{"formula": "Ta at the [1-10]-tilt Σ3 (112) coherent twin boundary in body-centered cubic W", "case": "substituting for W, 1.36 solute atoms per nm²", "xc": "r2SCAN", "remark": "the solute's site lies off the boundary plane", "minimum Ta–W separation [Å]": 2.77, "Ta solute Bader net charge [e]": 0.83, "segregation-induced normal expansion of the grain boundary, relative to the undecorated boundary [Å]": 0.02}